1. bare W(110) slab, reaction HfCl4 → HfCl3* + Cl* at a full inhibitor layer of butanethiol (bound by BuSH → C4H9S* + ½ H2; 6.1 per nm²), cell footprint 1.48 nm², gas pressure set to 10 Pa: transition-state theory on optB88-vdW//r²SCAN+rVV10 (remark: not checked against measurements; from a constrained structure, not a true saddle; the final products' energy is unknown; the top may be a constrained point on the way into the layer; with estimated vibrations) log10 of the net rate per site in s⁻¹ at 150 °C, for this reaction in the absence of competing ones -44.9, log10 of the net rate per site in s⁻¹ at 250 °C, for this reaction in the absence of competing ones -36.5, log10 of the net rate per site in s⁻¹ at 350 °C, for this reaction in the absence of competing ones -30.8
2. clean TiN(100), reaction [C3H7O]* + Ru(tmm)(CO)3 → [C3H7O]Ru(tmm)(CO)2* + CO (Ru(tmm)(CO)3 = tricarbonyl(trimethylenemethane)ruthenium) at a full inhibitor layer of isopropanol (bound by iPrOH → C3H7O* + ½ H2; 5.0 per nm²), less one molecule per cell,, cell footprint 1.78 nm², gas pressure set to 10 Pa: transition-state theory on rev-vdW-DF2//r²SCAN+rVV10 (remark: not checked against measurements; from a constrained structure, not a true saddle; its electronic state is in doubt; other bonds change too; the final products' energy is unknown; with estimated vibrations) log10 of the net rate per site in s⁻¹ at 150 °C, for this reaction in the absence of competing ones -42.3, log10 of the net rate per site in s⁻¹ at 250 °C, for this reaction in the absence of competing ones -34.7, log10 of the net rate per site in s⁻¹ at 350 °C, for this reaction in the absence of competing ones -29.5
3. bare Ru(10-10) slab, reaction Ru(EtCp)2 → C14H17Ru* + H* (by C-H scission; Ru(EtCp)2 = bis(ethylcyclopentadienyl)ruthenium) at a full inhibitor layer of aniline (bound by aniline → C6H6N* + ½ H2; 3.3 per nm²), cell footprint 0.92 nm², gas pressure set to 10 Pa: transition-state theory on rev-vdW-DF2//r²SCAN+rVV10 (remark: not checked against measurements; assumes that the H is carried off; crowded by its periodic images; its electronic state is in doubt; r2SCAN+rVV10's magnetism here may be an artefact; the inhibitors move aside, over an unknown barrier; with estimated vibrations) log10 of the net rate per site in s⁻¹ at 150 °C, for this reaction in the absence of competing ones -13.8, log10 of the net rate per site in s⁻¹ at 250 °C, for this reaction in the absence of competing ones -11.3, log10 of the net rate per site in s⁻¹ at 350 °C, for this reaction in the absence of competing ones -9.6
4. bare amorphous HfO2 substrate, reaction Hf(MeCp)2Me(OMe) → Hf(MeCp)2(OMe)* + Me* (Hf(MeCp)2Me(OMe) = methoxo(methyl)bis(methylcyclopentadienyl)hafnium), cell footprint 1.19 nm², gas pressure set to 10 Pa: transition-state theory on ωB97M-V//r²SCAN+rVV10 (remark: r2SCAN+rVV10 missed its lab check on sticking probabilities; crowded by its periodic images; no saddle was found; one patch of a glass that a learned potential made; the adsorbed molecule has a nearly broken bond; the product can fall back, so it assumes a further step that takes 1 s) log10 of the net rate per site in s⁻¹ at 150 °C, for this reaction in the absence of competing ones 4.1, log10 of the net rate per site in s⁻¹ at 250 °C, for this reaction in the absence of competing ones 4.1, log10 of the net rate per site in s⁻¹ at 350 °C, for this reaction in the absence of competing ones 4.0, log10 of the net rate per site in s⁻¹ at 450 °C, for this reaction in the absence of competing ones 3.7
5. a-SiO2 with an OH site density of 4.1 sites/nm², reaction O-H* + TiBr4 → O-TiBr3* + HBr at a full inhibitor layer of (dimethylamino)trimethylsilane (bound by SiMe3(NMe2) + H* → SiC3H9* + C2H7N; 2.8 per nm²), less one molecule per cell,, cell footprint 1.45 nm², gas pressure set to 10 Pa: transition-state theory on ωB97M-V//r²SCAN+rVV10 (remark: not checked against measurements; one patch of a glass that a learned potential made; the slab has a lower form; with estimated vibrations) log10 of the net rate per site in s⁻¹ at 250 °C, for this reaction in the absence of competing ones -3.0, log10 of the net rate per site in s⁻¹ at 400 °C, for this reaction in the absence of competing ones -2.4, log10 of the net rate per site in s⁻¹ at 550 °C, for this reaction in the absence of competing ones -2.0
6. bare Cu(111) slab, reaction Co(CO)3(NO) → Co(CO)3* + NO* at a full inhibitor layer of aniline (bound by aniline → C6H6N* + ½ H2; 5.4 per nm²), cell footprint 1.48 nm², gas pressure set to 10 Pa: transition-state theory on optB88-vdW//r²SCAN+rVV10 (remark: not checked against measurements; a structure isn't fully relaxed; a surface atom is drawn up, over an unknown barrier; from a constrained structure, not a true saddle; the final products' energy is unknown; with estimated vibrations) log10 of the net rate per site in s⁻¹ at 150 °C, for this reaction in the absence of competing ones -61.1, log10 of the net rate per site in s⁻¹ at 250 °C, for this reaction in the absence of competing ones -49.5, log10 of the net rate per site in s⁻¹ at 350 °C, for this reaction in the absence of competing ones -41.6